DFT results

Q: What does r2SCAN on HSE06 geometries give for F on O's site next to Y on Al's site in α-Al2O3 in R-3c (charge 0, spin 1/2, about C1 symmetry, nucleus: O with 3 Al at 1.77 to 1.91 Å and 1 Y at 2.22 Å, 2.22 Å from the atom with the most spin) (remark: this charge is never the stable one; in a test radical the isotropic part was over 25% off the all-electron value)?
A: The ¹⁷O isotropic hyperfine coupling constant is -61.4 MHz and the axial component of the ¹⁷O hyperfine tensor, (A∥ − A_iso)/2 is -7.92 MHz.